Compound  Space group  System  Functional  Remark  Specific surface energy [J/m2]
monoclinic GeTeSe(10-2)  #11  -  r2SCAN+rVV10  -  0.3
spinel CdCr$_{2}$S$_{4}$(110)  #227  -  DFT (r2SCAN)  may be polar  1.0
trigonal Co$_{3}$Ni$_{3}$C(10-10)  #157  -  DFT (PBEsol)  -  2.5
Mn4Rh2IrGa  I-4m2  (114) surface  DFT (r2SCAN)  -  1.7
monoclinic Ag$_{2}$ScAlO$_{4}$(11-1)  #10  -  DFT (r2SCAN)  -  0.8
tetragonal Fr$_{2}$SrCdAt$_{6}$(100)  #87  -  r2SCAN+rVV10  -  0.2
AgAs2P  I-42d  (101) surface  r2SCAN+rVV10  may be polar  0.5
orthorhombic YPtIn(001)  #62  -  DFT (r2SCAN)  -  1.3
T′-phase La$_{2}$CuO$_{4}$(103)  -  -  DFT (r2SCAN)  may be polar  1.0
cubic BaReO$_{3}$(211)  #221  -  DFT (r2SCAN)  -  1.5
monoclinic Nb$_{2}$VSe$_{9}$(10-1)  #11  -  r2SCAN+rVV10  -  0.2
orthorhombic Sc$_{2}$S$_{3}$(100)  #70  -  DFT (r2SCAN)  -  0.6
hexagonal Mg$_{2}$Fe$_{3}$SbO$_{9}$(10-10)  #193  -  r2SCAN+U  -  1.3
cubic ScAu$_{2}$Zn(110)  #225  -  DFT (r2SCAN)  -  1.1
monoclinic Zr$_{4}$V$_{3}$CrAs$_{4}$(101)  #6  -  DFT (r2SCAN)  -  1.8
monoclinic Na$_{2}$RuTaO$_{6}$(210)  #14  -  DFT (r2SCAN)  -  1.2